| Compound | System | Theory | Remark | dε(0/-1)/dP, referenced to the VBM [meV/GPa] | ∂(E$_{CBM}$ − ε(0/-1))/∂P [meV/GPa] |
|---|---|---|---|---|---|
| rhombohedral perovskite LaAlO$_3$ | pair made of substitutional magnesium on the aluminum site and the oxygen vacancy (MgAl–VO), most stable configuration of each charge state | r2SCAN | rough, as the host's stress is far from linear; not checked against measurements | 2 | -8 |